DFT results

r2SCAN+rVV10 gives the Pt (100)/PdTe (10$\bar{1}$0) interface an interfacial work of separation of 2.70 J/m², a smallest cross-interface atomic separation of 2.53 Å and a V$_{CPD}$ of 0.848 eV. r2SCAN+rVV10 with HSE06 band edges predicts that a Si$_2$N$_2$O (110)/BaS (100) stack has a valence band offset of the film with respect to the substrate of -1.52 eV and a conduction band offset of the film with respect to the substrate of 2.07 eV. r2SCAN+rVV10 with HSE06 band edges predicts that a LaCuO$_2$ (01$\bar{1}$2)/BaCu$_4$S$_3$ (011) stack has a valence band offset of the film with respect to the substrate of -1.26 eV and a conduction band offset of the film with respect to the substrate of 1.69 eV. r2SCAN+rVV10 predicts that I-43d Cu15Si4(110) on Pm-3m CuAu3(110) has an interfacial work of separation of 2.88 J/m², a smallest cross-interface atomic separation of 2.32 Å and a V$_{CPD}$ of -0.269 eV. r2SCAN+rVV10 predicts that the Zr (10$\bar{1}$1)/AgInTe$_2$ (110) interface has a smallest cross-interface atomic separation of 2.82 Å and an interface dipole of -0.598 eV. r2SCAN+rVV10 with HSE06 band edges gives P63/mmc Ti2AlC(0001) on P4/mmm TlAlF4(001) (remark: this method failed a lab check: a barrier's change between two metals on one substrate) an n-SBH of 1.99 eV and a p-SBH of 3.27 eV. r2SCAN+rVV10 predicts that P-6m2 NbN(10-10) on Pnna GeAsSe(001), fit 2 has a smallest cross-interface atomic separation of 3.15 Å and an interface dipole of 0.0432 eV. a dielectric-dependent hybrid with spin–orbit coupling predicts that the β-Al$_{0.25}$In$_{0.25}$Ga$_{1.5}$O$_3$–β-Al$_x$In$_{1-x}$GaO$_3$ (x = 0.5) heterointerface, coherently strained to (010)-oriented β-In$_{0.25}$Ga$_{1.75}$O$_3$ has a conduction band offset of the second layer with respect to the first layer of -0.0468 eV, a calculated band gap of the first layer of 4.90 eV and a calculated band gap of the second layer of 4.69 eV.